Computed values

HSE predicts that a La substitutional on Zr in ordered Hf0.5Zr0.5O2 (space group P-1) (alloy with an ordered atomic arrangement) has a distance of the La atom from the lattice site, charge +1 of 0.15 angstrom.